DFT-HSE06 run on CaAl2Se4 in I-4, tetragonal finished: C13 = 20.40 GPa, C33 = 18.42 GPa, C44 = 17.75 GPa, VRH Poisson's ratio = 0.289, polycrystalline P-wave velocity = 3.336 km s⁻¹, transverse wave speed cT in a polycrystalline solid = 1.816 km s⁻¹
DFT-PBEsol run on LaMn2Ga2 in I4/mmm, tetragonal (remark: not the ground state) finished: C13 = 70.84 GPa, C33 = 110.3 GPa, C44 = 48.76 GPa, largest atomic spin magnetic moment = 2.642 μB, VRH Poisson's ratio = 0.332, polycrystalline P-wave velocity = 4.255 km s⁻¹